Calculations on the gas-phase dissociative electron attachment e⁻ + RuCpMe(CO) → RuMe(CO)⁻ + Cp with ωB97M-V//ωB97X-D3(BJ) (remark: not checked against measurements; a ground state's spin is unsure) yield a thermodynamic threshold (T = 0 K) of 2.65 eV.

Calculations on the Cl⁻ + RuCl(NH2)⁺ ion-pair channel of gas-phase RuCl2(NH2) under electron impact with CCSD(T)//ωB97X-D3(BJ) (remark: not checked against measurements) yield a thermodynamic threshold (T = 0 K) of 7.99 eV.

With ωB97M-V//ωB97X-D3(BJ), we obtain for electron ionization of gaseous Ti(SiH3)Cl3 with neutral loss of TiCl3 to leave SiH3⁺ and 2 free electrons (remark: not checked against measurements) a thermodynamic threshold (T = 0 K) of 9.57 eV.

With ωB97M-V//ωB97X-D3(BJ), we obtain for the capture of a free electron by vapor-phase Pt(CO)2 with dissociation to Pt(CO)⁻ + CO (remark: not checked against measurements) a thermodynamic threshold (T = 0 K) of 0.99 eV.

With ωB97M-V//ωB97X-D3(BJ), we obtain for the gas-phase dissociative electron attachment e⁻ + Zr(NH2)(NMe2)2 → Zr(NMe2)2 + NH2⁻ (remark: not checked against measurements; a ground state's spin is unsure; spin-contaminated) a thermodynamic threshold (T = 0 K) of 3.76 eV.

Calculations on the gas-phase reaction e + TaF(OH) → Ta(OH) + F⁺ + 2e with CCSD(T)//ωB97X-D3(BJ) (remark: not checked against measurements; a ground state's spin is unsure; spin-contaminated) yield a thermodynamic threshold (T = 0 K) of 23.93 eV.

Calculations on the reaction BHFCl(g) + e⁻ → BHF⁺(g) + Cl(g) + 2e⁻ with CCSD(T)//ωB97X-D3(BJ) (remark: not checked against measurements) yield a thermodynamic threshold (T = 0 K) of 13.19 eV.

With PBE0-D3(BJ)//ωB97X-D3(BJ), we obtain for the gas-phase dissociative ionization e⁻ + PMe2(NEt2) → PMe(NEt2) + CH3⁺ + 2 e⁻ (remark: not checked against measurements) a thermodynamic threshold (T = 0 K) of 12.84 eV.

With r2SCAN-D4//ωB97X-D3(BJ), we obtain for the gas-phase dissociative electron attachment e⁻ + Ge(allyl)Me3 → GeMe3 + allyl⁻ (remark: not checked against measurements) a thermodynamic threshold (T = 0 K) of 2.13 eV.

With r2SCAN-D4//ωB97X-D3(BJ), we obtain for the Ir(CO)⁻ + F dissociation channel of electron attachment to an isolated IrF(CO) molecule (remark: not checked against measurements; includes a large, rough spin-orbit shift) a thermodynamic threshold (T = 0 K) of 3.06 eV.

Calculations on the gas-phase dissociative electron attachment e⁻ + Si(allyl)(OMe)3 → Si(OMe)3⁻ + allyl with PBE0-D3(BJ)//ωB97X-D3(BJ) (remark: not checked against measurements) yield a thermodynamic threshold (T = 0 K) of 1.95 eV.

Calculations on the gas-phase dissociative ionization e⁻ + ReBr → Re + Br⁺ + 2 e⁻ with r2SCAN-D4//ωB97X-D3(BJ) (remark: not checked against measurements; includes a large, rough spin-orbit shift; a ground state's spin is unsure) yield a thermodynamic threshold (T = 0 K) of 14.97 eV.

With ωB97M-V//ωB97X-D3(BJ), we obtain for the gas-phase ion-pair formation e⁻ + SiFClI2 → SiClI2⁺ + F⁻ + e⁻ (remark: not checked against measurements) a thermodynamic threshold (T = 0 K) of 10.35 eV.

With B2GP-PLYP-D3(BJ)//ωB97X-D3(BJ), we obtain for the gas-phase dissociative ionization e⁻ + ZnCl(OPh) → ZnCl + OPh⁺ + 2 e⁻ (remark: not checked against measurements) a thermodynamic threshold (T = 0 K) of 11.48 eV.

Calculations on the reaction BH2I(g) + e⁻ → BHI⁺(g) + H(g) + 2e⁻ with r2SCAN-D4//ωB97X-D3(BJ) (remark: not checked against measurements) yield a thermodynamic threshold (T = 0 K) of 11.67 eV.

Calculations on electron-impact cracking of RuCl2(CO) gas to RuCl2⁺ + CO + 2e⁻ with B2GP-PLYP-D3(BJ)//ωB97X-D3(BJ) (remark: not checked against measurements) yield a thermodynamic threshold (T = 0 K) of 11.03 eV.

Calculations on the SiF2Cl⁻ + H dissociation channel of electron attachment to an isolated SiHF2Cl molecule with ωB97M-V//ωB97X-D3(BJ) (remark: not checked against measurements) yield a thermodynamic threshold (T = 0 K) of 1.39 eV.

With PBE0-D3(BJ)//ωB97X-D3(BJ), we obtain for electron-impact cracking of HfCl3(OSiH3) gas to HfCl3⁺ + SiH3O + 2e⁻ (remark: not checked against measurements) a thermodynamic threshold (T = 0 K) of 13.68 eV.

Calculations on the gas-phase ion-pair formation e⁻ + Hf(iPr)Cl3 → HfCl3⁻ + iPr⁺ + e⁻ with B2GP-PLYP-D3(BJ)//ωB97X-D3(BJ) (remark: not checked against measurements) yield a thermodynamic threshold (T = 0 K) of 9.08 eV.

Calculations on the Cl⁻ + MoCl3Br⁺ ion-pair channel of gas-phase MoCl4Br under electron impact with ωB97M-V//ωB97X-D3(BJ) (remark: not checked against measurements) yield a thermodynamic threshold (T = 0 K) of 6.97 eV.

Calculations on the reaction CF3SO3H(g) + e⁻ → CF2SO2OH(g) + F⁻(g) (parent molecule: trifluoromethanesulfonic acid) with PBE0-D3(BJ)//ωB97X-D3(BJ) (remark: not checked against measurements) yield a thermodynamic threshold (T = 0 K) of 1.84 eV.

Calculations on the ZrBr3⁻ + Cl dissociation channel of electron attachment to an isolated ZrClBr3 molecule with B2GP-PLYP-D3(BJ)//ωB97X-D3(BJ) (remark: not checked against measurements; a ground state's spin is unsure) yield a thermodynamic threshold (T = 0 K) of 3.53 eV.

Calculations on the gas-phase dissociative electron attachment e⁻ + Al(Me-amd) → Al + Me-amd⁻ (Me-amd: N,N'-dimethylacetamidinato) with r2SCAN-D4//ωB97X-D3(BJ) (remark: not checked against measurements) yield a thermodynamic threshold (T = 0 K) of 2.60 eV.

With r2SCAN-D4//ωB97X-D3(BJ), we obtain for the gas-phase dissociative electron attachment e⁻ + MoCp2Cl2 → MoCp2Cl + Cl⁻ (remark: not checked against measurements) a thermodynamic threshold (T = 0 K) of -0.62 eV.